Calculated properties

Task: estimate the HSE06 with spin-orbit coupling result for pyrite-type PbO2.
Answer: E_inv (HSE06, negative for inverted bands) -0.09 eV and Eg (HSE06+SOC) 0.00 eV

Q: What does r2SCAN+DMFT at 600 K with no U on the anions, paramagnetic give for Sc8Hf3TaN12 in C2?
A: The DMFT energy of the lowest plasmon for the most conductive or the average polarisation is 2.29 eV.

Q: What does r2SCAN+rVV10 give for MgZnTeSe in R3m?
A: The elastic shear modulus is 20 GPa and the modulus of elasticity in tension is 53 GPa.

Q: What does DFT (r2SCAN) give for AuCu3-type YSn3 in Pm-3m?
A: The B0 is 63 GPa.